Simulation summary

## (Mg, Ta)-codoped w-GaN with Mg on 16.7% and Ta on 8.33% of cation sites, stress-free, one quasi-random Ga36Mg8Ta4N48 cell, uniform polarization reversal through the layered hexagonal structure
LDA results
remark: not checked against measurements
switching barrier: 306.8 meV per formula unit
energy of the reversed state relative to the start, with the dopants left in place: 4.4 meV per formula unit
spontaneous polarization (half the charge switched along c): 131.1 μC/cm²

## gaseous TeH(OEt), name: ethoxohydridotellurium
binary-encounter-Bethe (BEB) theory on G0W0 levels//ωB97X-D3(BJ) results
remark: not checked against measurements
total electron-impact ionization cross section at 10 eV: 0.466 Å²
total electron-impact ionization cross section at 12 eV: 1.21 Å²
total electron-impact ionization cross section at 15 eV: 2.80 Å²
total electron-impact ionization cross section at 20 eV: 5.74 Å²
total electron-impact ionization cross section at 30 eV: 9.82 Å²
total electron-impact ionization cross section at 50 eV: 12.8 Å²